Computed values

AcTlSe2 [R-3m], (11-20) surface, 13.5 Å film
functional: DFT-PBEsol
surface energy: 0.60 J/m2

monoclinic KCuH2 [C2/m], (110) face, 16.6-Å-thick slab
functional: MACE-MPA-0 (machine-learned potential)
surface energy: 0.44 J/m2

tetragonal Ti5NiGa4 [P4/mmm], (110) face, 3.9-Å-thick slab
functional: DFT-HSE06
work function: 3.86 eV

monoclinic AgAuCuSn [P2_1/m], (010) face, 9.0-Å-thick slab
functional: DFT-r2SCAN
mean distance to the nearest neighbour: 2.690 Å
distance between the film's outermost nuclei: 7.013 Å
shortest distance between two atoms: 2.655 Å

In2PSb [Ima2], neutral In vacancy (next to 1 P and 3 Sb), 32-atom cell
functional: DFT-HSE06
remark: doubtful
calculated gap between filled and empty levels: 0.000 eV

monoclinic In8Al2As8BiSb [Pm]
functional: DFT-r2SCAN
mean distance from Sb to its 4 nearest neighbours: 2.710 Å
mean distance from Bi to its 4 nearest neighbours: 2.764 Å

monoclinic Sc2V3O8 [C2/m], (100) face, 9.9-Å-thick slab
functional: r²SCAN+rVV10
net magnetic moment: 0.38 μB/atom

monoclinic Zn2VO4 [C2/m], (100) face, 15.2-Å-thick slab
functional: DFT-PBEsol
net magnetic moment: 0.14 μB/atom

Ni5O8 [C2/m], (100) surface, 13.5 Å film
functional: vdW-DF2
remark: not the ground state
net magnetic moment: 0.29 μB/atom

tetragonal Mg3ScNi4 [P4/mmm], (110) face, 10.9-Å-thick slab
functional: GAM
work function: 3.84 eV

tetragonal MgAg2SnSe4 [I-42m], arsenic substitutional on selenium, 5% As doping
functional: DFT-PBEsol
net spin moment of the cell: 0.980 μB
largest spin moment on one atom: 0.224 μB

monoclinic zirconium oxide [C2/m], (010) face, 16.3-Å-thick slab
functional: vdW-DF3-opt1
electron affinity: 2.90 eV
lab value: ZrO2 (phase not stated): electron affinity 2.5 eV

orthorhombic Mn2VCo6Ge3 [Immm]
functional: r²SCAN+rVV10
remark: doubtful: it includes the strain energy of another functional's geometry
formation energy: -0.33 eV/atom

orthorhombic GaAl2As3 [Pmn2_1], (100) face, 12.1-Å-thick slab
functional: DFT-HSE06
surface energy: 0.77 J/m2

orthorhombic Mn2Pt5Zn [Pbam], (100) face, 13.6-Å-thick slab
functional: DFT-r2SCAN
mean distance to the nearest neighbour: 2.633 Å
distance between the film's outermost nuclei: 13.07 Å
shortest distance between two atoms: 2.539 Å

tetragonal Co4Pt4Ni [I4/mmm]
functional: DFT (LDA)
remark: doubtful: it includes the strain energy of another functional's geometry
formation energy: -0.03 eV/atom

cubic SrCaAuAg [F-43m], (110) face, 10.5-Å-thick slab
functional: HISS
calculated band gap: 0.00 eV

inverse trirutile Cr2WO6, (100) face, 6.8-Å-thick slab
functional: DFT-PBEsol
remark: not the ground state
net magnetic moment: 0.66 μB/atom

Cd2Zn3S5 [C2], (100) surface, 8.8 Å film
functional: HISS
calculated band gap: 2.68 eV

rhombohedral calcium nitride bromide [R-3m], (11-20) face, 3.7-Å-thick slab
functional: DFT-PBEsol
ionization energy: 2.95 eV

monoclinic Cs2SrZn2Se4 [C2/m], (010) face, 8.5-Å-thick slab
functional: DFT-r2SCAN
electron affinity: 2.28 eV

orthorhombic ScRh6Ga5 [Cmmm], (010) face, 19.2-Å-thick slab
functional: DFT-HSE06
remark: doubtful: it includes the strain energy of another functional's geometry
surface energy: 1.56 J/m2

LiTlHgTe2 [C2/m]
functional: DFT-PBEsol
formation energy: -0.41 eV/atom

orthorhombic Be2PN3 [Cmc2_1], selenium substitutional on nitrogen (next to 3 Be and 1 P), 1 of 18 replaced
functional: DFT-HSE06
calculated gap between filled and empty levels: 1.243 eV
largest spin moment on one atom: 0.146 μB